DFT results

Crystal  Space group  Theory  Result  expt.
SrTi3O6  P4/mmm  MACE-MPA-0 (machine-learned potential)  shear modulus (Hill average) 26.70 GPa; Young's modulus (Hill average) 76.30 GPa; elastic constant C11 292.9 GPa; elastic constant C12 147.7 GPa; elastic constant C13 105.5 GPa; elastic constant C33 303.6 GPa  -
half-Heusler yttrium platinum antimonide  -  DFT-PBE  shear modulus (Hill average) 47.46 GPa; Young's modulus (Hill average) 122.6 GPa; elastic constant C11 159.5 GPa; elastic constant C12 67.42 GPa; elastic constant C44 48.44 GPa; Poisson's ratio (Hill average) 0.292  -
B2 cesium bromide  -  DFT-r2SCAN  shear modulus (Hill average) 9.44 GPa; Young's modulus (Hill average) 23.55 GPa; elastic constant C11 30.64 GPa; elastic constant C12 7.94 GPa; elastic constant C44 8.35 GPa  shear modulus 8.8 GPa, Young's modulus 22 GPa, C11 31 GPa (CsCl structure, single crystal, 298 K, adiabatic, ultrasonic), C12 8.4 GPa (single crystal, 293 K, ultrasonic), C44 7.521 GPa (300 K)
NbMo  Cmmm, orthorhombic  PET-OMAD-S (machine-learned potential)  shear modulus (Hill average) 58.84 GPa; Young's modulus (Hill average) 160.9 GPa; Poisson's ratio (Hill average) 0.367; longitudinal speed of sound in a polycrystal 5.404 km/s; transverse speed of sound in a polycrystal 2.474 km/s; elastic Debye temperature 327.3 K  Nb0.5Mo0.5 (alloy, bcc, Im-3m): Debye temperature 380 K (calorimetric)
TiZr4N5  Immm  SevenNet-0 (machine-learned potential)  shear modulus (Hill average) 104.0 GPa; Young's modulus (Hill average) 276.1 GPa; Poisson's ratio (Hill average) 0.327; longitudinal speed of sound in a polycrystal 7.729 km/s; transverse speed of sound in a polycrystal 3.917 km/s; elastic Debye temperature 573.7 K  -
indium monosulfide  P6₃/mmc, hexagonal  PET-OMat-S+D3(BJ) (machine-learned potential)  shear modulus (Hill average) 17.79 GPa; Young's modulus (Hill average) 44.81 GPa; elastic constant C11 75.28 GPa; elastic constant C12 22.87 GPa; elastic constant C13 12.52 GPa; elastic constant C33 44.76 GPa  -
TiBiFe2O6  R3  CHGNet 0.3.0 (machine-learned potential)  shear modulus (Hill average) 34.70 GPa; Young's modulus (Hill average) 94.30 GPa; elastic constant C11 187.5 GPa; elastic constant C12 108.7 GPa; elastic constant C13 78.78 GPa; elastic constant C33 128.0 GPa  -
CuPt-ordered InGaP2  R3m  DFT (LDA)  shear modulus (Hill average) 41.27 GPa; Young's modulus (Hill average) 104.7 GPa; elastic constant C11 135.2 GPa; elastic constant C12 46.44 GPa; elastic constant C13 40.94 GPa  -
zirconium silicon sulfide  P4/nmm, tetragonal  DFT-PBE  shear modulus (Hill average) 85.81 GPa; Young's modulus (Hill average) 209.8 GPa; elastic constant C11 250.4 GPa; elastic constant C12 74.49 GPa; elastic constant C13 77.14 GPa; elastic constant C33 186.0 GPa  -
PdCo₂NiSi₈  C2/m, monoclinic  MACE-MPA-0 (machine-learned potential)  shear modulus (Hill average) 43.77 GPa; Young's modulus (Hill average) 120.6 GPa; Poisson's ratio (Hill average) 0.378; longitudinal speed of sound in a polycrystal 6.625 km/s; transverse speed of sound in a polycrystal 2.935 km/s; elastic Debye temperature 410.9 K  -
VTiGeSi3  C2  PET-MAD-S 1.6 (machine-learned potential)  shear modulus (Hill average) 119.6 GPa; Young's modulus (Hill average) 281.1 GPa  -
ZrHfGeN  R3m, rhombohedral  PET-MAD-S 1.6 (machine-learned potential)  shear modulus (Hill average) 86.00 GPa; Young's modulus (Hill average) 220.1 GPa; elastic constant C11 257.4 GPa; elastic constant C12 112.7 GPa; elastic constant C13 108.2 GPa; elastic constant C33 336.0 GPa  -